Computed values

Zr2TiSi2 [P4/mbm], (100) surface, 3.4 Å film by r2SCAN => vacuum work function 3.6 eV
orthorhombic CuAg5Mg2 [Pbam, No. 55], neutral native magnesium interstitial, 32-atom cell, μi = μi(pure element) by AM05 (remark: doubtful: it includes the strain energy of another functional's geometry) => formation energy 1.5 eV
trigonal InMnCsCl6 [P312, No. 149] by PBEsol => me* 1.05 m0
tetragonal Rh2CaBaGe2 [P4mm, No. 99], silicon at the germanium position (site 2 of 2), 1 of 8 replaced by AM05 => DOS within ~0.4 eV of EF 0.530 states/eV per atom
tetragonal NiPt2Fe [P4/mmm, No. 123] by PBEsol+DMFT => highest long-lived on-site d-electron moment in the paramagnetic (PM) phase 2.819 μB, maximum instantaneous local moment of a d shell 2.982 μB
(010)-oriented monoclinic SnHfO4 surface [P2/c, No. 13], slab thickness = 11.5 Å by HISS => ionisation energy 8.8 eV
(100)-oriented tetragonal HfBa2Se4 surface [I4/mmm, No. 139], slab thickness = 12.8 Å by r2SCAN+D3(BJ) => E_surf 0.6 J m-2
trigonal Zn8Zr3Sc [P3m1, No. 156], magnesium at the zirconium position (next to 12 Zn and 4 Zr), 1 of 9 replaced by PBEsol => substitution energy 0.5 eV
Ga2CuTe4, (101)-oriented film, thickness: approx. 10 Å, indexing: ordered cell, substitution: S for outermost Te by v2-sregTM => vacuum work function 5.6 eV
tetragonal In6ScCa [P4/mmm, No. 123] by r2SCAN => lattice parameter a 4.584 angstrom, c 9.186 angstrom
tetragonal NbSi7C8 [P-4m2, No. 115], neutral missing niobium atom, 64-atom cell, μi = μi(pure element) by r2SCAN-L (remark: doubtful: it includes the strain energy of another functional's geometry) => formation energy 2.1 eV
Co3PtAl4 [R3] by r2SCAN => DOS within ~0.4 eV of EF 0.595 states/eV per atom, spin polarization P close to the Fermi level -34.28 %, GH 86.40 GPa, Hill-averaged Young's modulus 220.9 GPa, largest on-site spin moment 0.977 μB, alloy formation enthalpy from the P213 parent compounds PtAl and CoAl -19.92 meV/atom
monoclinic Ni8PtCo4 [C2/m, No. 12] by HSE06 => magnetic moment per atom 1.1 μB per atom
cubic RuTi3 [Fm-3m, No. 225] by r2SCAN => DOS within ~0.4 eV of EF 0.837 states/eV per atom, spin polarization P close to the Fermi level -0.83 %, largest on-site spin moment 1.369 μB
trigonal Y4CNS2 [P-3m1, No. 164], neutral missing carbon atom, 32-atom simulation cell by MN15-L => DOS within ~0.4 eV of EF 0.326 states/eV per atom
(001)-oriented monoclinic Ru2Si surface [C2/m, No. 12], slab thickness = 10.8 Å by r2SCAN => vacuum work function 4.6 eV